* MoOBr3Cl (P1): TM (remark: doubtful: it includes the strain energy of another functional's geometry) energy of mixing from MoOBr4 and MoOCl4 in the I4 structure 1.654 meV/atom